Calculated properties

triclinic Mn₄₀Fe₁₅Be [No. 1] by DFT-r2SCAN -> largest site-resolved magnetic moment 3.44 Bohr magnetons, saturation magnetization 0.00 T, magnitude of the spin polarization at the Fermi level 0.00 %
tetragonal NaCu₂Ta₄O₁₂ [No. 115] by DFT-r2SCAN -> largest site-resolved magnetic moment 0.56 Bohr magnetons, saturation magnetization 0.05 T, magnitude of the spin polarization at the Fermi level 100 %, energetic preference for ferromagnetism over the lowest-lying alternative ordering 9 meV per magnetic atom
cubic Sr₅₃Sn₂₇ [No. 216] by DFT-r2SCAN (remark: the magnetic order is undecided) -> largest site-resolved magnetic moment 0.15 Bohr magnetons, saturation magnetization 0.01 T, magnitude of the spin polarization at the Fermi level 82 %
triclinic Ag₈Mn₇ThF₄₈ [No. 2] by DFT-HSE06 (remark: the magnetic order is undecided) -> largest site-resolved magnetic moment 2.50 Bohr magnetons, saturation magnetization 0.16 T, energetic preference for ferromagnetism over the lowest-lying alternative ordering -2 meV per magnetic atom
triclinic Cu₁₆RuSi₇O₂₄ [No. 1] by B3LYP (remark: the magnetic order is undecided) -> largest site-resolved magnetic moment 1.01 Bohr magnetons, saturation magnetization 0.03 T
LiCrHfS4 [Imma] by DFT-r2SCAN -> largest site-resolved magnetic moment 2.78 Bohr magnetons, saturation magnetization 0.00 T, energetic preference for ferromagnetism over the lowest-lying alternative ordering -9 meV per magnetic atom
triclinic U₃Hf₆P₁₀ [No. 1] by DFT-r2SCAN -> largest site-resolved magnetic moment 2.01 Bohr magnetons, saturation magnetization 0.00 T, magnitude of the spin polarization at the Fermi level 0.00 %, energetic preference for ferromagnetism over the lowest-lying alternative ordering -7.7 meV per magnetic atom
trigonal ScI₂ [No. 164] by r2SCAN+D4 (remark: the magnetic order is undecided) -> largest site-resolved magnetic moment 0.67 Bohr magnetons, saturation magnetization 0.11 T, magnitude of the spin polarization at the Fermi level 85 %, energetic preference for ferromagnetism over the lowest-lying alternative ordering 1 meV per magnetic atom
tetragonal YFe₁₁Ge [No. 129] by DFT-r2SCAN -> largest site-resolved magnetic moment 2.86 Bohr magnetons, saturation magnetization 1.92 T, magnitude of the spin polarization at the Fermi level 54 %, energetic preference for ferromagnetism over the lowest-lying alternative ordering 94 meV per magnetic atom
monoclinic CaY₄N₄ [No. 10] by DFT-PBEsol (remark: the magnetic order is undecided) -> largest site-resolved magnetic moment 0.05 Bohr magnetons, saturation magnetization 0.04 T, magnitude of the spin polarization at the Fermi level 47 %
rhombohedral LaFe₈Sc₁₅S₃₂ [No. 166] by DFT-r2SCAN (remark: the magnetic order is undecided) -> largest site-resolved magnetic moment 3.35 Bohr magnetons, saturation magnetization 0.00 T, energetic preference for ferromagnetism over the lowest-lying alternative ordering -15 meV per magnetic atom
tetragonal Mn₉Cu₂Al₅ [No. 99] by DFT-r2SCAN -> largest site-resolved magnetic moment 3.66 Bohr magnetons, saturation magnetization 0.33 T, magnitude of the spin polarization at the Fermi level 57 %
monoclinic Gd₇Cu₁₆FeO₃₂ [No. 3] by r2SCAN+U (remark: the magnetic order is undecided) -> largest site-resolved magnetic moment 6.90 Bohr magnetons, saturation magnetization 0.72 T, energetic preference for ferromagnetism over the lowest-lying alternative ordering -13 meV per magnetic atom
orthorhombic CaScMg₇Sn [No. 38] by DFT-r2SCAN (remark: the magnetic order is undecided) -> largest site-resolved magnetic moment 0.41 Bohr magnetons, saturation magnetization 0.00 T, magnitude of the spin polarization at the Fermi level 0.00 %, energetic preference for ferromagnetism over the lowest-lying alternative ordering 0.0 meV per magnetic atom
cubic Co₄Al₃Ge [No. 229] by DFT-r2SCAN -> largest site-resolved magnetic moment 0.76 Bohr magnetons, saturation magnetization 0.00 T, magnitude of the spin polarization at the Fermi level 0.00 %, energetic preference for ferromagnetism over the lowest-lying alternative ordering -12 meV per magnetic atom
trigonal CuMo₃Te₆ [No. 156] by r2SCAN+rVV10 (remark: the magnetic order is undecided) -> largest site-resolved magnetic moment 0.30 Bohr magnetons, saturation magnetization 0.02 T, magnitude of the spin polarization at the Fermi level 5 %